DFT results

Hf3AuGa3(1 0 0) surface in C2/m, 9.6 Å thin film by SCAN+rVV10 => theoretical band gap Eg 0.00 eV
Ti2Pt3Zn2 in R-3m by PBEsol+DMFT => theoretical band gap Eg 0.00 eV